Simulation summary

At the LDA level, a neutral Hf vacancy (site 1 of 2) in Hf3TiC4 (R-3m) (32-atom cell, from the pure elements) shows a defect formation enthalpy ΔH_f of 10.0 eV. According to r²SCAN, the V_Pd[0] defect in PdNi3Ge2Si2 (Pm) (32-atom supercell, referenced to the pure elements) (remark: doubtful: it includes the strain energy of another functional's geometry) has a defect formation enthalpy ΔH_f of 1.9 eV. According to GGA-PBEsol, a neutral Zr vacancy in HfZr2TiO8 (I-42m) (24-atom cell, from the pure elements) (remark: doubtful: the cell isn't fully relaxed) has a defect formation enthalpy ΔH_f of 16.9 eV. According to GGA-PBEsol, a neutral Te vacancy (site 2 of 5) in Ga7Te10 (R32) (34-atom cell, Te-rich) has a defect formation enthalpy ΔH_f of 1.0 eV. According to vdW-DF-cx, a neutral N interstitial in Co2NiSi6 (P-3m1) (36-atom cell, from the pure elements) (remark: doubtful: it includes the strain energy of another functional's geometry) has a defect formation enthalpy ΔH_f of 1.3 eV. According to revPBE, the V_Cu[0] defect (site 2 of 3) in AuCuSn2 (R3) (24-atom supercell, referenced to the pure elements) (remark: doubtful: it includes the strain energy of another functional's geometry) has a defect formation enthalpy ΔH_f of 0.2 eV. According to PBE+D3(BJ), the Bi_Sb[0] defect in BiSbN2F2 (C2/c) (24-atom supercell, referenced to the pure elements) has a defect formation enthalpy ΔH_f of 1.7 eV. At the r²SCAN level, the V_Ta[0] defect in α-Ta2C (carbon-rich, 27 atoms/cell) (remark: doubtful) shows a defect formation enthalpy ΔH_f of 4.2 eV. According to GGA-PBEsol, the Al_Sc[0] defect (site 3 of 3) in Sc5Al2N7 (C2/m) (42-atom supercell, referenced to the pure elements) has a defect formation enthalpy ΔH_f of 1.8 eV. At the SevenNet-l3i5 (machine-learned potential) level, the V_B[0] defect (next to 2 B, 3 Co, 2 Fe and 2 Ni) in FeCo2NiB4 (Amm2) (24-atom supercell, referenced to the pure elements) shows a defect formation enthalpy ΔH_f of 1.0 eV. At the GGA-PBE level, the V_Mg[0] defect (site 2 of 2) in ordered MgSn0.5Ge0.5O3 (R3) (40-atom supercell, referenced to the pure elements) shows a defect formation enthalpy ΔH_f of 8.6 eV. At the r²SCAN level, the Si_Ge[0] defect (site 1 of 2) in ordered Sn0.5GeSi1.5N4 (Pm) (42-atom supercell, referenced to the pure elements) (remark: doubtful: the cell isn't fully relaxed) shows a defect formation enthalpy ΔH_f of -2.6 eV. According to GGA-PBE, the V_Hf[0] defect in Hf2Ta3C5 (C2/m) (30-atom supercell, referenced to the pure elements) (remark: doubtful: it includes the strain energy of another functional's geometry) has a defect formation enthalpy ΔH_f of 5.7 eV. According to PET-OMat-S+D3(BJ) (machine-learned potential), the V_Se[0] defect (site 3 of 3) in ordered WS0.5Se1.5 (P3m1) (24-atom supercell, referenced to the pure elements) has a defect formation enthalpy ΔH_f of 3.3 eV. According to GGA-PBEsol, the V_Al[0] defect (3-fold site) in Al2NP (R3m) (28-atom supercell, referenced to the pure elements) has a defect formation enthalpy ΔH_f of 2.9 eV. At the WC level, the V_W[0] defect in WS3 (P4/ncc) (tungsten-rich, 32 atoms/cell) (remark: doubtful: it includes the strain energy of another functional's geometry) shows a defect formation enthalpy ΔH_f of 3.2 eV. According to r²SCAN, a neutral Al-on-Ru antisite in Ru2Al3 (I4/mmm) (25-atom cell, Al-rich) has a defect formation enthalpy ΔH_f of -0.2 eV. According to GGA-PBEsol, the V_As[0] defect in ordered In0.5Al0.5As0.5Sb0.5 (R3m) (28-atom supercell, referenced to the pure elements) has a defect formation enthalpy ΔH_f of 1.1 eV. At the GGA-PBE level, the Si_Zr[0] defect in scheelite-type ZrSiO4 (24-atom supercell, referenced to the pure elements) shows a defect formation enthalpy ΔH_f of 6.2 eV. At the PBE+D3(BJ) level, the Sb_Bi[0] defect (site 3 of 3) in Bi3SbTe6 (Cm) (30-atom supercell, referenced to the pure elements) shows a defect formation enthalpy ΔH_f of 0.3 eV. According to MACE-MPA-0 (machine-learned potential), a neutral Si-on-Mo antisite in WMoSi4 (P4/mmm) (24-atom cell, from the pure elements) has a defect formation enthalpy ΔH_f of 4.8 eV. According to GGA-PBE, a neutral Si vacancy (next to 1 Co and 3 Ni) in CoNiSi4 (C2/m) (36-atom cell, from the pure elements) has a defect formation enthalpy ΔH_f of 1.8 eV. According to GGA-PBE, the P_Al[0] defect (next to 2 P and 2 Sb) in ordered Ga0.25Al0.75P0.5Sb0.5 (P-4m2) (32-atom supercell, referenced to the pure elements) has a defect formation enthalpy ΔH_f of 2.1 eV. According to r²SCAN+D3(BJ), the V_Ta[0] defect in TaWS2Se2 (P3m1) (24-atom supercell, referenced to the pure elements) has a defect formation enthalpy ΔH_f of 4.6 eV. At the MACE-MPA-0 (machine-learned potential) level, a neutral Fe vacancy in Co4Al3Fe (Im-3m) (32-atom cell, from the pure elements) shows a defect formation enthalpy ΔH_f of 1.9 eV. According to GGA-PBE, the Ga_Al[0] defect (site 1 of 3) in InGa2Al3N6 (P3m1) (36-atom supercell, referenced to the pure elements) has a defect formation enthalpy ΔH_f of 1.8 eV. At the AM05 level, the Ta_Al[0] defect (site 6 of 6) in TiTa2NbAl12 (Pmmm) (32-atom supercell, referenced to the pure elements) (remark: doubtful: it includes the strain energy of another functional's geometry) shows a defect formation enthalpy ΔH_f of 1.4 eV. At the PET-MAD-S 1.6 (machine-learned potential) level, the V_Nb[0] defect in Nb2CP MAX phase (32-atom supercell, referenced to the pure elements) shows a defect formation enthalpy ΔH_f of 3.9 eV. According to PET-OMat-S (machine-learned potential), the V_B[0] defect (site 3 of 3) in MgAl3B8 (Pmmm) (48-atom supercell, referenced to the pure elements) has a defect formation enthalpy ΔH_f of 2.4 eV. At the SevenNet-l3i5 (machine-learned potential) level, the V_O[0] defect (next to 1 Ga and 3 Zn) in InGaZnO4 (R3m) (28-atom supercell, referenced to the pure elements) shows a defect formation enthalpy ΔH_f of 4.4 eV. At the GGA-PBEsol level, the Li_i[0] defect in SC16 GaAs (arsenic-rich, 32 atoms/cell) shows a defect formation enthalpy ΔH_f of 0.5 eV. At the PW91 level, the As_Al[0] defect (site 1 of 4) in ordered Ga0.5Al0.5As0.375Sb0.625 (P1) (32-atom supercell, referenced to the pure elements) (remark: doubtful: it includes the strain energy of another functional's geometry) shows a defect formation enthalpy ΔH_f of 1.6 eV.